{"formula": "ZrCu2Rb2S4", "sg": "C2/m", "xc": "r2SCAN meta-GGA", "heat of formation [eV/atom]": -1.30}
{"formula": "Ti6SnGePt", "sg": "P-6", "xc": "optB86b-vdW", "remark": "doubtful: it includes the strain energy of another functional's geometry", "heat of formation [eV/atom]": -0.55}
{"formula": "Cu5Ge", "sg": "C2/m", "xc": "DFT-LDA", "remark": "doubtful: it includes the strain energy of another functional's geometry", "heat of formation [eV/atom]": 0.00}
{"formula": "TiMnIrSn", "sg": "F-43m", "xc": "PET-OMat-S (machine-learned potential)", "heat of formation [eV/atom]": -0.42}
{"formula": "CsGaP", "sg": "Immm", "xc": "DFT (PBEsol)", "heat of formation [eV/atom]": -0.36}
{"formula": "BiSnAg2Au2", "sg": "I4mm", "xc": "SG4", "remark": "doubtful: it includes the strain energy of another functional's geometry", "heat of formation [eV/atom]": -0.08}
{"formula": "Bi3Ti8Hf4Sb", "sg": "Cm", "xc": "DFT (PBEsol)", "heat of formation [eV/atom]": -0.25}
{"formula": "LaAuAgGe2", "sg": "I-4m2", "xc": "HSE06 hybrid DFT", "remark": "doubtful: it includes the strain energy of another functional's geometry", "heat of formation [eV/atom]": -0.61}
{"formula": "Mo3TaTi4C6", "sg": "P1", "xc": "HSE06 hybrid DFT", "heat of formation [eV/atom]": -0.65}
{"formula": "Al2GaAg3", "sg": "Pmmn", "xc": "DFT (PBEsol)", "heat of formation [eV/atom]": -0.09}
{"formula": "Ga2Rh2Sr", "sg": "I4/mmm", "xc": "DFT (PBEsol)", "heat of formation [eV/atom]": -0.67}
{"formula": "InAuY", "sg": "P-62m", "xc": "DFT (PBEsol)", "heat of formation [eV/atom]": -0.82}
{"formula": "NiRuSi", "sg": "P3m1", "xc": "r2SCAN+rVV10", "heat of formation [eV/atom]": -0.44}
{"formula": "Cu4Sc3Si2", "sg": "P-62m", "xc": "r2SCAN meta-GGA", "heat of formation [eV/atom]": -0.56}
{"formula": "Mo2W2Nb3", "sg": "R-3m", "xc": "optPBE-vdW", "remark": "doubtful: it includes the strain energy of another functional's geometry", "heat of formation [eV/atom]": -0.09}
{"formula": "YLaSiO5", "sg": "Pc", "xc": "DFT (PBEsol)", "heat of formation [eV/atom]": -3.40}
{"formula": "Ni3GeSi2", "sg": "P2_1/m", "xc": "r2SCAN+rVV10", "heat of formation [eV/atom]": -0.33}
{"formula": "ScIn2LaO6", "sg": "P1", "xc": "r2SCAN meta-GGA", "heat of formation [eV/atom]": -2.77}
{"formula": "AlCuAg", "sg": "P2_1/m", "xc": "SOGGA", "remark": "doubtful: it includes the strain energy of another functional's geometry", "heat of formation [eV/atom]": -0.12}
{"formula": "ordered Sn0.25Si0.5Ge0.25Se2", "sg": "C2", "xc": "DFT (PBEsol)", "heat of formation [eV/atom]": -0.33}
{"formula": "ZnCo2Ge", "sg": "P4/mmm", "xc": "HSE06 hybrid DFT", "remark": "doubtful: it includes the strain energy of another functional's geometry", "heat of formation [eV/atom]": 0.16}
{"formula": "Pd8Fe2Cr", "sg": "C2/m", "xc": "r2SCAN+rVV10", "remark": "not the ground state; doubtful: it includes the strain energy of another functional's geometry", "heat of formation [eV/atom]": -0.13}
{"formula": "PtIrRaO6", "sg": "P312", "xc": "DFT (PBEsol)", "remark": "doubtful", "heat of formation [eV/atom]": -1.21}
{"formula": "Sr5N2Se2", "sg": "C2/m", "xc": "r2SCAN meta-GGA", "heat of formation [eV/atom]": -1.38}
{"formula": "CaYRh4Sn2", "sg": "P-6m2", "xc": "PET-OMat-S (machine-learned potential)", "heat of formation [eV/atom]": -0.61}
{"formula": "Cu3AgO4", "sg": "Fmmm", "xc": "HSE06 hybrid DFT", "heat of formation [eV/atom]": -0.29}
{"formula": "IrAu2Zn6", "sg": "C2/m", "xc": "SevenNet-l3i5 (machine-learned potential)", "heat of formation [eV/atom]": -0.22}
{"formula": "ordered BeGeP1.5Sb0.5", "sg": "C2", "xc": "DFT-LDA", "remark": "doubtful: it includes the strain energy of another functional's geometry", "heat of formation [eV/atom]": -0.15}
{"formula": "ordered Cd1.5Hg2.5BeSTe4", "sg": "Pm", "xc": "r2SCAN+SOC", "remark": "doubtful: it includes the strain energy of another functional's geometry", "heat of formation [eV/atom]": -0.33}
{"formula": "CrInCs2I2Cl4", "sg": "I4/mmm", "xc": "HSE06 hybrid DFT", "heat of formation [eV/atom]": -1.46}
{"formula": "Pt3La3P2", "sg": "Cmcm", "xc": "DFT-LDA", "remark": "doubtful: it includes the strain energy of another functional's geometry", "heat of formation [eV/atom]": -1.23}
{"formula": "RhLiNaKH6", "sg": "F-43m", "xc": "DFT (PBEsol)", "heat of formation [eV/atom]": -0.37}